| compound | system | method | remark | mean O 1s binding energy shift in the initial-state approximation, relative to the same atoms without the defect [eV] |
|---|---|---|---|---|
| low-density a-InGaZnO4 (ρ = 4.75 g/cm³) | 16 non-hydroxyl O atoms (those within 4 Å of the defect) at an O vacancy holding two H (charge +2; as one H on metal and a hydroxyl; the missing O was bonded to 2 In, 1 Ga and 1 Zn; nearest metals Ga at 1.9 Å, In at 2.2 Å, In at 2.6 Å, Zn at 2.6 Å and Zn at 3.5 Å) | r2SCAN | not checked against measurements; a learned potential made the glass; without the cell's charged background, about 0.2 eV higher per unit of positive charge | 0.32 |